Simulation summary

Task: estimate the DFT-r2SCAN result for O substituting for C in La3Rh2C2N3 in I4/mmm (1 in 10).
Answer: lattice constant a 3.795 Å, lattice parameter c 20.43 Å, mean distance between the dopant and the closest atom 1.400 Å and change in cell volume per atom 1.022 %

Task: estimate the DFT-r2SCAN result for a titanium substitutional on tantalum in Ta-Ir-Al compound TaIr$_{5}$Al$_{4}$ in P4/mmm (1 in every 4 substituted).
Answer: lattice constant a 2.939 Å, lattice parameter c 16.02 Å, average distance from the dopant site to its 12 nearest neighbors 2.848 Å and change in cell volume per atom -0.189 %